DFT results

With r2SCAN meta-GGA, we obtain for the TiPtSi2(010) surface (Pmc2_1) (9.4 Å thick layer) a surface energy σ of 1.37 J m⁻².
With DFT (PBEsol), we obtain for the W2MoSi6(100) surface (C2/m) (3.9 Å thick layer) a surface energy σ of 2.51 J m⁻².
With PBE+SOC, we obtain for the (100) surface of PtPdGeSi (Pmn21) (3.6 Å film) (remark: doubtful: it includes the strain energy of another functional's geometry) a surface energy σ of 0.91 J m⁻².
With DFT (PBE), we obtain for the WCrSi4(010) surface (C2/m) (9.4 Å thick layer) (remark: doubtful: it includes the strain energy of another functional's geometry) a surface energy σ of 2.66 J m⁻².
Calculations on the Sc2InN3(100) surface (C2/m) (6.8 Å thick layer) with DFT (PBEsol) yield a surface energy σ of 1.07 J m⁻².
Calculations on the GeZrO4(010) surface (Cmmm) (13.4 Å thick layer) with r2SCAN meta-GGA yield a surface energy σ of 1.20 J m⁻².
With MACE-MPA-0 (machine-learned potential), we obtain for the CdHg4ZnSe6(010) surface (Cm) (19.2 Å thick layer) a surface energy σ of 0.13 J m⁻².
With r2SCAN meta-GGA, we obtain for the Ni3In2Bi2(001) surface (C2/m) (15.4 Å thick layer) a surface energy σ of 0.76 J m⁻².